{"formula": "Ni3Ge", "sg": "I4/mmm", "case": "(100) slab, 3.6-Å-thick slab", "xc": "SCAN+rVV10", "remark": "doubtful", "mean density of states in a window of roughly ±0.2 eV centred on E_F [states/eV per atom]": 1.065}
{"formula": "RuCo6", "sg": "R-3", "case": "(10-11) slab, 4.1-Å-thick slab", "xc": "DFT (r2SCAN)", "mean density of states in a window of roughly ±0.2 eV centred on E_F [states/eV per atom]": 0.914, "spin polarization near the Fermi level [%]": -71.75, "max. atomic spin moment m_s [μB]": 2.159}
{"formula": "CrIr", "sg": "P-6m2", "case": "(11-20) surface, 6.6 Å film", "xc": "hybrid DFT (HSE06)", "mean density of states in a window of roughly ±0.2 eV centred on E_F [states/eV per atom]": 0.575}
{"formula": "Ca2W2N5", "sg": "C2/m", "xc": "DFT-PBEsol", "mean density of states in a window of roughly ±0.2 eV centred on E_F [states/eV per atom]": 0.187}
{"formula": "TiCuAl", "sg": "P-6m2", "case": "(11-20) surface, 10.5 Å film", "xc": "hybrid DFT (HSE06)", "mean density of states in a window of roughly ±0.2 eV centred on E_F [states/eV per atom]": 0.622}
{"formula": "NbMo2SSe5", "sg": "Cm", "xc": "rVV10", "mean density of states in a window of roughly ±0.2 eV centred on E_F [states/eV per atom]": 0.404}
{"formula": "UFe2Si2", "sg": "I4/mmm", "xc": "DFT (LDA)", "mean density of states in a window of roughly ±0.2 eV centred on E_F [states/eV per atom]": 0.916, "spin polarization near the Fermi level [%]": -3.17, "max. atomic spin moment m_s [μB]": 0.133}
{"formula": "padmaite (PdBiSe)", "case": "(001) slab, 12.8-Å-thick slab", "xc": "DFT-PBEsol", "mean density of states in a window of roughly ±0.2 eV centred on E_F [states/eV per atom]": 0.421}
{"formula": "TaW5", "sg": "C2/m", "case": "(110) surface, 12.0 Å film", "xc": "optPBE-vdW", "mean density of states in a window of roughly ±0.2 eV centred on E_F [states/eV per atom]": 0.665}
{"formula": "Y3Cu2In3", "sg": "P-62m", "case": "(10-10) slab, 6.5-Å-thick slab", "xc": "HSE03", "remark": "doubtful", "mean density of states in a window of roughly ±0.2 eV centred on E_F [states/eV per atom]": 0.947}
{"formula": "Pt5Al", "sg": "Cmmm", "case": "(010) surface, 17.5 Å film", "xc": "BEEF-vdW", "mean density of states in a window of roughly ±0.2 eV centred on E_F [states/eV per atom]": 0.854}
{"formula": "Pt4AuCu", "sg": "P4/mmm", "xc": "r²SCAN+SOC", "mean density of states in a window of roughly ±0.2 eV centred on E_F [states/eV per atom]": 0.988}